Computed values

Crystal & Space group & Functional & Result \\
\hline
Au3MgCa2Ge4 & P-4m2 & r²SCAN & density of states at the Fermi energy 0.31 per eV per atom \\
InCuMg2 & Amm2 & r²SCAN & average QTAIM atomic volume of Mg 7.4 Å³; average QTAIM atomic volume of Cu 27.6 Å³; average QTAIM atomic volume of In 34.8 Å³ \\
Sn4Pt4Ba & P42/n & r²SCAN & plasma energy 3.19 eV; root-mean-square Fermi velocity 5.43 ×10⁵ m/s; interconnect figure of merit ρλ 27.5 ×10⁻¹⁶ Ω m²; minimum unscreened plasma frequency 2.67 eV; maximum Drude plasma frequency 4.04 eV; best-axis ρλ 18.7 ×10⁻¹⁶ Ω m² \\
Sc4Ti2C3S3 & C2/c & r²SCAN & Ti–C nearest-neighbor distance 2.14 Å; Sc–C nearest-neighbor distance 2.30 Å; Sc–S nearest-neighbor distance 2.59 Å \\
CaBi2O6Te & R3 & r2SCAN shifted to the HSE06 gap & long-wavelength limit of the optical refractive index n_∞ 2.26; electronic contribution to the dielectric constant 5.09; real part of the complex refractive index at 589 nm 2.35; Δn(λ → ∞) 0.117; double refraction for 589 nm light 0.140; reciprocal dispersive power 17 \\
ZnLaF5 & C2/c & r²SCAN & ⟨q_Bader⟩(La) 2.39 e; ⟨q_Bader⟩(Zn) 1.54 e; ⟨q_Bader⟩(F) -0.78 e \\
YCo2Ga3 & Cmcm & r²SCAN & heat of formation -0.41 eV atom⁻¹ \\
Bi2Mn2Ca & P-3m1 & r2SCAN+rVV10 & ΔE_hull 8 meV atom⁻¹; cohesion energy 3.25 eV atom⁻¹; density 6.82 g/cm³; formation energy with SOC -0.378 eV atom⁻¹ \\